DFT results

Formula & Case & Functional & Remark & Surface stress along the cell's 5.08 Å edge (positive if tensile) [N/m] & Surface stress perpendicular to the cell's 5.08 Å edge (positive if tensile) [N/m] & Magnitude of the shear surface stress along the cell's 5.08 Å edge [N/m] \\
\hline
vacuum-separated ZrO2 (110) slab containing 8 cation planes and constructed from the non-centrosymmetric orthorhombic structure (space group Pca2_1) & polar axis c, with 3 × (O replaced by 2 F) on each face per 37 Å² cell & r2SCAN+rVV10 & not checked against measurements; it may have no barrier to the lower form; only metastable & -0.70 & -1.68 & 0.01 \\